Crystal & Space group & System & Functional & Result \\
\hline
In₂Sc₂YN₅ & I4mm & - & PET-OMat-S (machine-learned potential) & lowest optical phonon at the zone centre (negative if imaginary) 89.38 cm⁻¹ \\
ordered AlP₀.₅As₀.₅ & R3m & neutral V_As, biaxially strained by +4.5% in the (0001) plane ({111} in cubic notation), cell of 28 atoms & PBEsol & net spin moment of the cell 1 μB; largest spin moment on one atom 0.056 μB \\